| compound | symmetry | method | result |
|---|---|---|---|
| CsCdAuSe$_{2}$ | Cmme | r2SCAN+rVV10 | b-axis electron effective mass 0.23 m0; m$_{e}$* along a 0.39 m0; effective mass of electrons along the crystallographic c axis 0.91 m0 |
| Cu2HgGeTeSe3 | Cm | r2SCAN+rVV10 | reflectivity (450 nm) 30 %; reflectivity (550 nm) 31 %; reflectivity (633 nm) 32 %; reflectivity (650 nm) 33 % |